Calculated properties

Q: What does PBE0-D3(BJ) on r2SCAN+rVV10 geometries give for one H2 molecule in amorphous WO3 (at one cell's bottleneck, centred 3.05 Å from the nearest atom of the undisturbed glass, closest contact H to O 3.07 Å) (remark: not checked against measurements; a learned potential made the glass; its cells are open ones, with large voids; a lower path may be missing; the top is approximate, as no saddle converged)?
A: The activation energy for permeation, from the gas phase to the top of the easiest path through the glass is -0.08 eV.

Task: estimate the DD-r2SCAN result for Si on Hf's site next to Si on Hf's site in monoclinic HfO2 [P21/c] (in its lowest form at each charge) (remark: not checked against measurements).
Answer: lowest principal value of the force dipole tensor at defect charge q = 0 (positive when it dilates the crystal) -15.9 eV, second-largest principal component of the elastic dipole tensor for charge state 0 (positive if the defect expands the lattice) -10.3 eV and largest principal value of the elastic dipole tensor in charge state 0 (positive for lattice expansion) 4.4 eV

Task: estimate the rev-vdW-DF2 result for SiF2 on ZrSi2(021) (axes c < a < b), Si termination (remark: this method missed its lab check).
Answer: binding energy to the surface (negative if bound) -2.09 eV and ΔE_form with HF, SiH4 and H2 gases as the energy reference -3.19 eV

Task: estimate the HISS result for a Si dangling bond (backed by three O) with P in place of the Si near the interface of SiO2 on Si0.5Ge0.5(001) strained to Si (3.2 Å into the amorphous SiO2 from interface 2) (remark: one site in one model; shallow levels aren't counted).
Answer: lowest-energy charge state over the entire Si0.5Ge0.5 bandgap 0.00 e